Formula, System, Theory, Remark, Result
Si(001)-(2×1):Cl, "reaction H2(g) + Cl* → H* + HCl(g) (exchange with a surface group; the two bonds swap partners) at a surface Si atom, surface supercell of 2.36 nm²", transition-state theory on RPBE//r²SCAN+rVV10, not checked against measurements, "log10 of the rate of crossing the barrier in s⁻¹ (from the gas at 1 Torr, per free site, 400 °C) -13.5; log10 of the rate of crossing the barrier in s⁻¹ (from the gas at 1 Torr, per free site, 600 °C) -9.4; log10 of the rate of crossing the barrier in s⁻¹ (from the gas at 1 Torr, per free site, 800 °C) -6.9; log10 of the rate of crossing the barrier in s⁻¹ (from the gas at 1 Torr, per free site, 1000 °C) -5.1"
α-cristobalite SiO2(101) with 4.9 single silanols per nm², "etch step (*O)3SiF + COF2(g) → (*O)2SiF2 + *OCOF (COF2 breaking the Si-O back bond), 1.63 nm² cell", transition-state theory on HSE06-D3(BJ)//r²SCAN+rVV10 with a ωB97M-V cluster correction, r2SCAN+rVV10 missed its lab check on barriers, "log10 of the rate of crossing the barrier in s⁻¹ (from the gas at 1 Torr, per free site, 25 °C) -27.4; log10 of the rate of crossing the barrier in s⁻¹ (from the gas at 1 Torr, per free site, 250 °C) -15.3; log10 of the rate of crossing the barrier in s⁻¹ (from the gas at 1 Torr, per free site, 600 °C) -8.7; log10 of the rate constant of crossing the barrier in s⁻¹ (from the adsorbed state, 25 °C) -22.6; log10 of the rate constant of crossing the barrier in s⁻¹ (from the adsorbed state, 250 °C) -8.0; log10 of the rate constant of crossing the barrier in s⁻¹ (from the adsorbed state, 600 °C) -0.3"